Calculated properties

With HSE06 on r²SCAN geometries, we obtain for an O atom (bonded to 4 Zn; 2.89 Å from the defect) at an O vacancy (charge +2; the missing O was bonded to 1 Ga and 3 Zn; nearest metals Ga at 2.5 Å, Zn at 2.6 Å, Zn at 2.7 Å, Zn at 2.8 Å and Ga at 3.6 Å) in amorphous Ga-Zn mixed oxide with a molar Ga-to-Zn ratio of 1:1 (remark: such values missed their lab check; a learned potential made the glass; includes a lasting rearrangement of the glass) a ¹⁷O quadrupolar coupling constant C_Q of 2.68 MHz.

Calculations on an O atom (bonded to 2 In and 1 Zn; 2.94 Å from the defect) at an O vacancy holding two H (charge 0; as two H on metals; the missing O was bonded to 1 In, 1 Ga and 2 Zn; nearest metals Zn at 1.9 Å, Ga at 1.9 Å, Zn at 2.2 Å, In at 2.8 Å and Ga at 3.4 Å) in In-Ga-Zn oxide (amorphous, 3:1:2 metal atomic ratio) with DFT-r2SCAN (remark: such values missed their lab check; a learned potential made the glass) yield a ¹⁷O quadrupolar coupling constant C_Q of 4.43 MHz and an EFG asymmetry parameter η of 0.06.

Calculations on an O atom (bonded to 4 In; 3.77 Å from the defect) at an O vacancy holding two H (charge +2; as one H on metal and a hydroxyl; the missing O was bonded to 4 In; nearest metals In at 1.9 Å, In at 2.2 Å, In at 2.3 Å, In at 2.5 Å and In at 3.7 Å) in amorphous form of In2O3 with LAK on r²SCAN geometries (remark: such values missed their lab check; a learned potential made the glass) yield a ¹⁷O quadrupolar coupling constant C_Q of -2.72 MHz.

With DFT-r2SCAN, we obtain for an O atom (bonded to 2 Ga and 1 Zn at 1.84 to 1.98 Å) in amorphous In-Ga-Zn oxide (In:Ga:Zn = 2:3:1) (defect-free, quenched sample 2) (remark: such values missed their lab check; a learned potential made the glass) a ¹⁷O quadrupolar coupling constant C_Q of 5.97 MHz and an EFG asymmetry parameter η of 0.30.

With HSE06 on r²SCAN geometries, we obtain for an O atom (bonded to 2 Ga and 1 Zn at 1.79 to 1.96 Å) in amorphous InGaZnO4 (defect-free, quenched sample 1) (remark: such values missed their lab check; a learned potential made the glass) a ¹⁷O quadrupolar coupling constant C_Q of 5.13 MHz.

With r²SCAN with semicore states, we obtain for an O atom (bonded to 2 In and 2 Zn at 1.99 to 2.27 Å) in amorphous In-Zn mixed oxide with a molar In-to-Zn ratio of 1:5 (quenched sample no. 2, free of defects) (remark: such values missed their lab check; a learned potential made the glass) a ¹⁷O quadrupolar coupling constant C_Q of 2.28 MHz.

With DFT-r2SCAN, we obtain for an O atom (bonded to 2 In and 2 Ga; 3.68 Å from the defect) at an O vacancy holding two H (charge +2; as one H on metal and a hydroxyl; the missing O was bonded to 3 In and 1 Ga; nearest metals In at 2.1 Å, Ga at 2.1 Å, In at 2.4 Å, In at 2.6 Å and In at 3.3 Å) in amorphous In-Ga mixed oxide with a molar In-to-Ga ratio of 2:1 (remark: such values missed their lab check; a learned potential made the glass) a ¹⁷O quadrupolar coupling constant C_Q of 3.32 MHz and an EFG asymmetry parameter η of 0.80.

Calculations on an O atom (bonded to 2 In and 2 Ga; 3.06 Å from the defect) at an O vacancy (charge +2; the missing O was bonded to 2 In and 2 Ga; nearest metals Ga at 2.0 Å, In at 2.4 Å, In at 3.0 Å, Ga at 3.1 Å and In at 3.3 Å) in amorphous In-Ga mixed oxide with a molar In-to-Ga ratio of 1:5 with DFT-r2SCAN (remark: such values missed their lab check; a learned potential made the glass; includes a lasting rearrangement of the glass) yield a ¹⁷O quadrupolar coupling constant C_Q of 2.23 MHz and an EFG asymmetry parameter η of 0.80.

With LAK on r²SCAN geometries, we obtain for an O atom (bonded to 1 In and 3 Ga; 3.04 Å from the defect) at an O vacancy (charge 0; the missing O was bonded to 1 In and 2 Ga; nearest metals Ga at 1.7 Å, Ga at 1.7 Å, In at 2.5 Å, In at 2.9 Å and Ga at 3.2 Å) in amorphous In-Ga oxide (In:Ga = 1:1) (remark: such values missed their lab check; a learned potential made the glass) a ¹⁷O quadrupolar coupling constant C_Q of 3.67 MHz.

Calculations on an O atom (bonded to 1 Ga and 2 Zn; 3.32 Å from the defect) at an O vacancy (charge +2; the missing O was bonded to 1 Ga and 2 Zn; nearest metals Zn at 2.0 Å, Ga at 2.1 Å, Zn at 2.3 Å, In at 3.5 Å and Ga at 3.6 Å) in In-Ga-Zn oxide (amorphous, 4:2:3 metal atomic ratio) with DFT-r2SCAN (remark: such values missed their lab check; a learned potential made the glass) yield a ¹⁷O quadrupolar coupling constant C_Q of 6.04 MHz and an EFG asymmetry parameter η of 0.33.

Calculations on an O atom (bonded to 4 Zn; 2.07 Å from the defect) at an O vacancy holding two H (charge +2; as one H on metal and a hydroxyl; the missing O was bonded to 4 Zn; nearest metals Zn at 2.1 Å, Zn at 2.2 Å, Zn at 2.3 Å, Zn at 2.8 Å and Zn at 3.7 Å) in amorphous Ga-Zn oxide (Ga:Zn = 1:5) with HSE06 on r²SCAN geometries (remark: such values missed their lab check; a learned potential made the glass) yield a ¹⁷O quadrupolar coupling constant C_Q of -3.53 MHz.

With HSE06 on r²SCAN geometries, we obtain for an O atom (bonded to 3 In and 1 Ga; 3.30 Å from the defect) at an O vacancy (charge 0; the missing O was bonded to 2 In and 1 Ga; nearest metals Ga at 1.6 Å, In at 1.9 Å, In at 2.6 Å, In at 3.5 Å and In at 3.7 Å) in In-Ga-Zn oxide (amorphous, 3:1:1 metal atomic ratio) (remark: such values missed their lab check; a learned potential made the glass; it may ionize in a larger cell; the sign means little, as η is near 1) a ¹⁷O quadrupolar coupling constant C_Q of 2.50 MHz.

With HSE06 on r²SCAN geometries, we obtain for an O atom (bonded to 2 Ga and 2 Zn; to 2 Ga and 1 Zn without the defect; 3.43 Å from the defect) at an O vacancy (charge +2; the missing O was bonded to 1 Ga and 3 Zn; nearest metals Zn at 2.0 Å, Zn at 2.5 Å, Zn at 2.7 Å, Ga at 2.8 Å and Ga at 3.1 Å) in In-Ga-Zn oxide (amorphous, 1:3:6 metal atomic ratio) (remark: such values missed their lab check; a learned potential made the glass; includes a lasting rearrangement of the glass) a ¹⁷O quadrupolar coupling constant C_Q of 3.80 MHz.

With LAK on r²SCAN geometries, we obtain for an O atom (bonded to 4 Zn at 1.92 to 2.01 Å) in amorphous In-Zn mixed oxide with a molar In-to-Zn ratio of 1:3 (quenched sample no. 1, free of defects) (remark: such values missed their lab check; a learned potential made the glass) a ¹⁷O quadrupolar coupling constant C_Q of 1.57 MHz.

With DFT-r2SCAN, we obtain for an O atom (bonded to 1 Ga and 2 Zn; 2.84 Å from the defect) at an O vacancy holding two H (charge 0; as two H on metals; the missing O was bonded to 2 Ga and 1 Zn; nearest metals Ga at 1.8 Å, Zn at 2.0 Å, Zn at 2.5 Å, Zn at 2.6 Å and Zn at 3.5 Å) in amorphous Ga-Zn oxide (Ga:Zn = 1:2) (remark: such values missed their lab check; a learned potential made the glass; includes a lasting rearrangement of the glass) a ¹⁷O quadrupolar coupling constant C_Q of 4.46 MHz and an EFG asymmetry parameter η of 0.36.

Calculations on an O atom (bonded to 2 In and 1 Ga; 3.89 Å from the defect) at an O vacancy (charge +2; the missing O was bonded to 2 In and 1 Ga; nearest metals Ga at 2.1 Å, In at 2.4 Å, In at 2.7 Å, Ga at 3.0 Å and Ga at 3.4 Å) in amorphous In-Ga mixed oxide with a molar In-to-Ga ratio of 1:2 with DFT-r2SCAN (remark: such values missed their lab check; a learned potential made the glass) yield a ¹⁷O quadrupolar coupling constant C_Q of -5.05 MHz and an EFG asymmetry parameter η of 0.68.

With DFT-r2SCAN, we obtain for an O atom (bonded to 2 In and 2 Zn; 3.62 Å from the defect) at an O vacancy (charge 0; the missing O was bonded to 4 In; nearest metals In at 1.8 Å, In at 2.0 Å, In at 2.8 Å, In at 2.8 Å and In at 3.7 Å) in amorphous In-Zn mixed oxide with a molar In-to-Zn ratio of 5:1 (remark: such values missed their lab check; a learned potential made the glass; the structure isn't a minimum in HSE06; it may ionize in a larger cell; includes a lasting rearrangement of the glass) a ¹⁷O quadrupolar coupling constant C_Q of -3.54 MHz and an EFG asymmetry parameter η of 0.77.

With DFT-r2SCAN, we obtain for an O atom (bonded to 2 In and 2 Zn; 3.97 Å from the defect) at an O vacancy (charge 0; the missing O was bonded to 2 Ga and 1 Zn; nearest metals Ga at 1.4 Å, Ga at 1.4 Å, Zn at 2.1 Å, In at 3.1 Å and Zn at 3.2 Å) in In-Ga-Zn oxide (amorphous, 1:1:2 metal atomic ratio) (remark: such values missed their lab check; a learned potential made the glass) a ¹⁷O quadrupolar coupling constant C_Q of -1.91 MHz and an EFG asymmetry parameter η of 0.78.

With DFT-r2SCAN, we obtain for an O atom (bonded to 4 In; 3.73 Å from the defect) at interstitial H (charge -1; as H on metal; nearest metals In at 1.8 Å, In at 2.0 Å, Ga at 2.8 Å, In at 3.0 Å and Ga at 3.7 Å) in amorphous In-Ga mixed oxide with a molar In-to-Ga ratio of 3:1 (remark: such values missed their lab check; a learned potential made the glass; usually not the lowest form at this charge) a ¹⁷O quadrupolar coupling constant C_Q of -1.58 MHz and an EFG asymmetry parameter η of 0.51.

With LAK on r²SCAN geometries, we obtain for an O atom (bonded to 3 Ga at 1.83 to 1.92 Å) in amorphous Ga-Zn oxide (Ga:Zn = 5:1) (defect-free, quenched sample 1) (remark: such values missed their lab check; a learned potential made the glass) a ¹⁷O quadrupolar coupling constant C_Q of 5.65 MHz.

Calculations on an O atom (bonded to 2 In and 1 Zn; 3.42 Å from the defect) at an O vacancy holding one H (charge -1; as H on metal; the missing O was bonded to 4 In; nearest metals In at 1.9 Å, In at 2.1 Å, In at 2.3 Å, In at 2.6 Å and Zn at 3.1 Å) in amorphous In-Zn oxide (In:Zn = 1:1) with DFT-r2SCAN (remark: such values missed their lab check; a learned potential made the glass; it may ionize in a larger cell; metals trap two of the electrons, and in HSE06 such forms are almost never as stable as charge +1) yield a ¹⁷O quadrupolar coupling constant C_Q of 3.03 MHz and an EFG asymmetry parameter η of 0.14.

With LAK on r²SCAN geometries, we obtain for an O atom (bonded to 2 In and 1 Zn; 2.84 Å from the defect) at interstitial H (charge -1; as H on metal; nearest metals In at 1.8 Å, In at 1.9 Å, Ga at 3.1 Å, Ga at 3.3 Å and In at 3.3 Å) in In-Ga-Zn oxide (amorphous, 10:1:1 metal atomic ratio) (remark: such values missed their lab check; a learned potential made the glass; usually not the lowest form at this charge; includes a lasting rearrangement of the glass) a ¹⁷O quadrupolar coupling constant C_Q of 4.90 MHz.

Calculations on an O atom (bonded to 1 In and 2 Ga; to 2 In and 2 Ga without the defect; 2.34 Å from the defect) at interstitial H (charge -1; as a hydroxyl; nearest metals Ga at 2.3 Å, Zn at 2.3 Å, In at 2.6 Å, Ga at 2.8 Å and Ga at 3.0 Å) in In-Ga-Zn oxide (amorphous, 1:2:1 metal atomic ratio) with DFT-r2SCAN (remark: such values missed their lab check; a learned potential made the glass; it may ionize in a larger cell; metals trap two of the electrons, and in HSE06 such forms are almost never as stable as charge +1) yield a ¹⁷O quadrupolar coupling constant C_Q of 4.93 MHz and an EFG asymmetry parameter η of 0.18.

Calculations on an O atom (neighbours Ga at 1.87 Å (which has 5 O), In at 2.06 Å (5 O), In at 2.12 Å (5 O); 2.68 Å from the defect) at an O vacancy holding two H (charge 0; as two H on metals; the missing O was bonded to 3 In and 1 Zn; nearest metals In at 1.9 Å, In at 2.5 Å, In at 2.5 Å, Zn at 2.6 Å and In at 3.6 Å) in In-Ga-Zn oxide (amorphous, 5:1:3 metal atomic ratio) with LAK on r²SCAN geometries (remark: such values missed their lab check; a learned potential made the glass) yield a ¹⁷O quadrupolar coupling constant C_Q of -4.51 MHz and an EFG asymmetry parameter η of 0.69.

Calculations on an O atom (bonded to 1 In, 2 Ga and 1 Zn; 3.14 Å from the defect) at an O vacancy (charge 0; the missing O was bonded to 1 In, 1 Ga and 1 Zn; nearest metals Zn at 1.5 Å, Ga at 1.6 Å, In at 2.5 Å, Ga at 3.1 Å and Ga at 3.1 Å) in In-Ga-Zn oxide (amorphous, 1:3:2 metal atomic ratio) with HSE06 on r²SCAN geometries (remark: such values missed their lab check; a learned potential made the glass) yield a ¹⁷O quadrupolar coupling constant C_Q of -2.95 MHz.

Calculations on an O atom (bonded to 2 In and 1 Zn; to 3 In and 1 Zn without the defect; 3.21 Å from the defect) at an O vacancy (charge +2; the missing O was bonded to 3 In and 1 Zn; nearest metals In at 2.3 Å, Zn at 2.5 Å, In at 2.7 Å, In at 3.2 Å and In at 3.3 Å) in amorphous In-Zn mixed oxide with a molar In-to-Zn ratio of 1:2 with HSE06 on r²SCAN geometries (remark: such values missed their lab check; a learned potential made the glass) yield a ¹⁷O quadrupolar coupling constant C_Q of 4.57 MHz.

With DFT-r2SCAN, we obtain for an O atom (bonded to 1 In and 2 Ga at 1.89 to 2.05 Å) in In-Ga-Zn oxide (amorphous, 2:1:1 metal atomic ratio) (quenched sample no. 4, free of defects) (remark: such values missed their lab check; a learned potential made the glass) a ¹⁷O quadrupolar coupling constant C_Q of 3.88 MHz and an EFG asymmetry parameter η of 0.40.

With LAK on r²SCAN geometries, we obtain for an O atom (bonded to 3 Ga; 2.88 Å from the defect) at interstitial H (charge +1; as a hydroxyl; nearest metals Ga at 2.3 Å, Ga at 2.4 Å, Ga at 2.4 Å, Ga at 2.8 Å and Ga at 3.0 Å) in amorphous form of Ga2O3 (remark: such values missed their lab check; a learned potential made the glass) a ¹⁷O quadrupolar coupling constant C_Q of 4.02 MHz.

Calculations on an O atom (bonded to 1 In and 3 Zn; 3.93 Å from the defect) at interstitial H (charge +1; as a hydroxyl; nearest metals Zn at 2.5 Å, Zn at 2.5 Å, Zn at 2.5 Å, In at 2.6 Å and In at 2.7 Å) in In-Ga-Zn oxide (amorphous, 2:1:2 metal atomic ratio) with LAK on r²SCAN geometries (remark: such values missed their lab check; a learned potential made the glass; the structure isn't a minimum in HSE06) yield a ¹⁷O quadrupolar coupling constant C_Q of -2.49 MHz.

With LAK on r²SCAN geometries, we obtain for an O atom (bonded to 2 Ga and 1 Zn at 1.85 to 2.06 Å) in In-Ga-Zn oxide (amorphous, 1:1:4 metal atomic ratio) (quenched sample no. 2, free of defects) (remark: such values missed their lab check; a learned potential made the glass) a ¹⁷O quadrupolar coupling constant C_Q of -3.52 MHz.

Calculations on an O atom (bonded to 3 In and 1 Zn; 3.73 Å from the defect) at an O vacancy holding one H (charge +1; as H on metal; the missing O was bonded to 3 In and 1 Zn; nearest metals Zn at 2.2 Å, In at 2.2 Å, In at 2.3 Å, In at 2.3 Å and Zn at 3.4 Å) in amorphous In-Zn mixed oxide with a molar In-to-Zn ratio of 2:1 with HSE06 on r²SCAN geometries (remark: such values missed their lab check; a learned potential made the glass; the sign means little, as η is near 1) yield a ¹⁷O quadrupolar coupling constant C_Q of 1.12 MHz.